Task: estimate the vdW-DF-C09 result for PbAlY (Cmcm).
Answer: DOS within ~0.2 eV of E_F 0.399 states/eV per atom

Q: What does GGA-PBEsol give for NiRu₂CoSi₄ (Pm)?
A: The magnetic moment is 0.02 μB per atom.

Task: estimate the PET-OMat-S (machine-learned potential) result for Ge₃Hf₃N₈ (P6̄) (+2% biaxial strain parallel to (0001), zero out-of-plane strain).
Answer: strain energy E_s 11.91 meV/atom and half-trace of the in-plane stress tensor (compression negative) 6.205 GPa

Task: estimate the GGA-PBEsol result for MnCoNi2 (Pmmm) (+1.5% uniaxial strain along [010]).
Answer: magnetic moment 1.47 μB per atom